DFT results

We ran HSE06 on r²SCAN geometries on an O atom (bonded to 3 In; 2.68 Å from the defect) at interstitial H (charge -1; as H on metal; nearest metals Zn at 1.6 Å, In at 2.1 Å, Ga at 2.7 Å, In at 2.8 Å and In at 3.3 Å) in amorphous 2:2:1 indium-gallium-zinc oxide (remark: such values missed their lab check; a learned potential made the glass; usually not the lowest form at this charge; includes a lasting rearrangement of the glass) and found that its ¹⁷O quadrupolar coupling constant C_Q is 6.12 MHz.